Calculations on the (201) surface of BaAu3Cd2 (space group Pnma) with r²SCAN yield a work function Φ of 3.18 eV.
Calculations on the (11-1) face of monoclinic barium bismuthate (space group C2/m, #12) with r²SCAN+rVV10 yield a work function Φ of 2.97 eV.
Calculations on the (013) face of orthorhombic Pd2Ga (space group Pnma, #62) with r²SCAN yield a work function Φ of 4.73 eV.
With r²SCAN+rVV10, we obtain for the (100) face of tetragonal TlBi2Te (space group P4/mmm, #123) a work function Φ of 3.89 eV.
Calculations on the (101) face of orthorhombic W2Mo3Si3 (space group Ibam, #72) with r²SCAN yield a work function Φ of 4.51 eV.
With r²SCAN, we obtain for the (112) surface of Ca3Bi4 (space group Cmcm) a work function Φ of 3.86 eV.
Calculations on the (111) face of monoclinic BaCu3As2 (space group C2/m, #12) with r²SCAN yield a work function Φ of 3.81 eV.
With r²SCAN, we obtain for the (0001) face of rhombohedral PrAgAl2 (space group R-3m, #166) a work function Φ of 2.52 eV.
With r²SCAN, we obtain for the (201) surface of Ti4NbC4 (space group C2/m) a work function Φ of 3.36 eV.
Calculations on the (11-22) face of hexagonal Bi3OTe3 (space group P63/m, #176) with r²SCAN+rVV10 yield a work function Φ of 4.00 eV.
With r²SCAN+rVV10, we obtain for the (101) surface of PrPd2Sn4 (space group Pnma) a work function Φ of 4.37 eV.
Calculations on the (011) face of monoclinic BaMg11Au (space group C2/m, #12) with r²SCAN yield a work function Φ of 3.55 eV.
With GGA-PBEsol, we obtain for the (100) surface of La5Sn2Bi2 (space group Cmce) a work function Φ of 3.81 eV.
Calculations on the (110) face of B2 FeCo with r²SCAN yield a work function Φ of 4.92 eV.
Calculations on the (10-12) face of hexagonal Zr4SiC3 (space group P63/mmc, #194) with r²SCAN yield a work function Φ of 3.39 eV.
Calculations on the (021) surface of MoPd3 (space group Pmmn) with r²SCAN yield a work function Φ of 4.88 eV.